HfO2 (space group Pca21), Si on Hf's site, charge +1, spin 1/2, about C1 symmetry, nucleus: O with 3 Hf at 2.00 to 2.22 Å, 2.84 Å from the atom with the most spin
functional: r2SCAN on HSE06 geometries
remark: the electron may be partly the host's own
¹⁷O CQ: 1.66 MHz
net spin within the atom's Voronoi cell: 0.033 electrons

bixbyite In₂O₃, O vacancy, charge +1, spin 1/2, about C1 symmetry, nucleus: O with 4 In at 2.15 to 2.28 Å, 2.15 Å from the atom with the most spin
functional: HSE06 hybrid DFT
remark: probably depends on the cell's size; the sign means little, as η is near 1
¹⁷O CQ: -1.45 MHz
asymmetry parameter of the electric-field-gradient (EFG) tensor: 0.91

alpha-quartz O₂Si, Si-site Ir, charge 0, spin 3/2, about C1 symmetry, nucleus: O with 1 Si at 1.62 Å and 1 Ir at 1.86 Å, 1.86 Å from the atom with the most spin, mean of 2 alike
functional: r2SCAN on HSE06 geometries
¹⁷O CQ: -4.54 MHz
net spin within the atom's Voronoi cell: 0.247 electrons

hafnium zirconium oxide HfZrO₄ (space group Pc, no. 7), Hf-site Ti, polar orthorhombic phase, Hf and Zr in alternate (001) planes, charge +2, spin 1, about C1 symmetry, nucleus: O with 1 Ti at 1.94 Å, 2 Zr at 2.16 to 2.36 Å and 1 Hf at 2.31 Å, 2.66 Å from the atom with the most spin
functional: r2SCAN on HSE06 geometries
remark: a lower, rearranged state exists
¹⁷O CQ: 1.23 MHz
net spin within the atom's Voronoi cell: 0.036 electrons

anatase TiO2 (space group I41/amd), Al on Ti's site, charge +1, spin 1, about Cs symmetry, nucleus: O with 3 Ti at 1.92 to 2.00 Å, 2.78 Å from the atom with the most spin, mean of 2 alike
functional: r2SCAN on HSE06 geometries
remark: a lower, rearranged state exists
¹⁷O CQ: -0.97 MHz
net spin within the atom's Voronoi cell: 0.040 electrons

α-Al₂O₃ (space group R-3c, no. 167), Al self-interstitial, charge -2, spin 1/2, about C3 symmetry, nucleus: O with 4 Al at 1.83 to 2.00 Å, 2.75 Å from the atom with the most spin, mean of 3 alike
functional: r2SCAN on HSE06 geometries
remark: the state is in doubt
¹⁷O CQ: 3.09 MHz
net spin within the atom's Voronoi cell: 0.003 electrons

baddeleyite (O₂Zr), O self-interstitial, charge -1, spin 1/2, about C1 symmetry, nucleus: O with 3 Zr at 2.05 to 2.16 Å, 2.52 Å from the atom with the most spin
functional: PBEsol on HSE06 geometries
remark: this charge is never the stable one; the sign means little, as η is near 1
¹⁷O CQ: 0.63 MHz

tetragonal O₃SrTi, Ti-site Al, charge 0, spin 1/2, about C1 symmetry, nucleus: O with 1 Al at 1.90 Å, 1 Ti at 1.96 Å and 4 Sr at 2.75 to 2.78 Å, 2.61 Å from the atom with the most spin
functional: r2SCAN on HSE06 geometries
remark: this charge is never the stable one; some of the distortion may be the host's own; the sign means little, as η is near 1
¹⁷O CQ: 2.10 MHz